First-principles data

TiHf3Si8 (space group C222, No. 21)
functional: PET-OMat-S (machine-learned potential)
volume: 15.8 Å3/atom

In3GaSe3Te (space group P3m1)
functional: PBE+D3(BJ)
volume: 29.4 Å3/atom